Computed values

Within DFT-r2SCAN, LiYZr2O6 (Pca21) is found to have a calculated bandgap energy of 4.93 eV.
Within DFT-HSE06, Bi2Sn3Br6 (R-3m, No. 166) is found to have a calculated bandgap energy of 0.25 eV.
Within r2SCAN+U, NaMnCrF6 (P4_2nm, No. 102) is found to have a calculated bandgap energy of 3.36 eV.
Within DFT-PBEsol, TlNO2 (Cmc2_1, No. 36) is found to have a calculated bandgap energy of 2.17 eV.
Within DFT-r2SCAN, Zr6Co16Si7 (Fm-3m, No. 225) is found to have a calculated bandgap energy of 0.00 eV.
Within DFT-HSE06, Li2MgNiH4 (I-4, No. 82) is found to have a calculated bandgap energy of 1.44 eV.
Within DFT-PBE, GdGa2 (P6/mmm, No. 191) is found to have a calculated bandgap energy of 0.00 eV.
Within DFT-r2SCAN, La5Ge3As (P6_3/mcm, No. 193) is found to have a calculated bandgap energy of 0.00 eV.